Simulation summary

compound; space group; case; method; remark; formation energy E_f [eV]
Cu2TeBr6; R-3; neutral Br-site vacancy, 36-site supercell, all Δμ = 0 relative to the elemental phases; HSE06+D3(BJ); doubtful: it includes the strain energy of another functional's geometry; 1.92
CdZn3Sn2O8; R-3m; neutral Cd antisite on the Sn site, 28-site supercell, all Δμ = 0 relative to the elemental phases; PET-OMat-S (machine-learned potential); -; 3.91
YInSe3; R3c; neutral Y-site vacancy, 30-site supercell, all Δμ = 0 relative to the elemental phases; HSE06; -; 6.79
MgS; Pmmn; neutral S vacancy (site 1 of 2), 72-atom cell, S-rich; SevenNet-l3i5 (machine-learned potential); -; 4.34